{"formula": "zincblende CdTe", "sg": "F-43m", "case": "Zr_Cd center, net magnetization 0 μB (q = +2), 1 μB (q = +1)", "xc": "r2SCAN", "remark": "this method missed its lab check", "trap level E_t − E_v (2+/+) [eV]": 0.72, "trap depth E_c − E_t (2+/+) [eV]": 0.45}
{"formula": "Ti(CH₃CH(CH₃)O)4(g) + HI(g) → Ti(CH₃CH(CH₃)O)3I(g) + CH₃CH(CH₃)OH(g)", "xc": "transition-state theory with Eckart tunneling on ωB97M-V//ωB97X-D3(BJ)", "remark": "this method missed its lab check on rates; overstated, as the saddle lies below the reactants; another path may be far faster", "log₁₀ of the rate coefficient in cm³ molecule⁻¹ s⁻¹ at 100 °C in the high-pressure limit": -10.7, "log₁₀ of the rate coefficient in cm³ molecule⁻¹ s⁻¹ at 200 °C in the high-pressure limit": -11.4, "log₁₀ of the rate coefficient in cm³ molecule⁻¹ s⁻¹ at 300 °C in the high-pressure limit": -11.8, "log₁₀ of the rate coefficient in cm³ molecule⁻¹ s⁻¹ at 400 °C in the high-pressure limit": -12.1}